Calculated properties

| Crystal | Space group | Functional | Static εr |
|---|---|---|---|
| CdCl₂ | #58 | PW91 | 12.9 |